| compound | space group | method | remark | excess enthalpy over a mechanical mixture of R-3m ScInN2 and R-3m GaInN2 [meV atom⁻¹] |
|---|---|---|---|---|
| Sc2GaIn3N6 | C2/m | PBEsol0 | doubtful: it includes the strain energy of another functional's geometry | 12.26 |